Calculated properties

With HSE06 on r2SCAN geometries, we obtain for a Zn atom (neighbours O at 1.89, 1.96, 1.96 and 2.07 Å; nearest metal Ga at 2.99 Å; 5.54 Å from the defect) at an O vacancy holding one H (charge 0; as H on metal; the missing O was bonded to 2 In and 1 Zn; nearest metals Zn at 1.7 Å, In at 2.3 Å, In at 2.4 Å, Ga at 3.2 Å and Ga at 3.7 Å) in amorphous InGaZnO4 of low density (4.75 g/cm³) (remark: a learned potential made the glass; this form is never the stable one in HSE06) an integrated s spin density within the atom's PAW sphere of 0.002 electrons, a spin-up minus spin-down p occupancy of the atom's PAW sphere of 0.003 electrons and a d contribution to the atomic spin moment inside the PAW sphere of 0.002 electrons.